Calculated properties

r²SCAN+SOC gives the (11-20) surface of LaIrAs2 in R-3m (4.1 Å film) an average DOS within approximately ±0.2 eV of the Fermi level of 0.745 states/eV per atom.
DFT-r2SCAN gives Sc4Zr5 in No. 139 an average DOS within approximately ±0.2 eV of the Fermi level of 1.302 states/eV per atom.
N12 predicts that a film, in (001) orientation, of Au6Cu5In (about 13 Å thick ({110} on the underlying cubic axes), with Pt for the outermost Au) has an average DOS within approximately ±0.2 eV of the Fermi level of 0.326 states/eV per atom.
WC predicts that the (100) trinickel aluminide surface in No. 59 (4.0 Å film) has an average DOS within approximately ±0.2 eV of the Fermi level of 1.579 states/eV per atom.
r²SCAN+rVV10 predicts that the (10-10) Ni3Cu5In4 surface in No. 164 (11.1 Å film) has an average DOS within approximately ±0.2 eV of the Fermi level of 0.489 states/eV per atom.
BEEF-vdW gives the (110) YTi2Co3 surface in No. 123 (6.3 Å film) (remark: doubtful) an average DOS within approximately ±0.2 eV of the Fermi level of 1.015 states/eV per atom.
DFT-PBEsol predicts that the (10-11) surface of Nb6Ru7 in R-3m (13.1 Å film) has an average DOS within approximately ±0.2 eV of the Fermi level of 1.022 states/eV per atom.
HISS gives the (110) Sr3Cu4Al2 surface in No. 12 (8.0 Å film) an average DOS within approximately ±0.2 eV of the Fermi level of 0.541 states/eV per atom.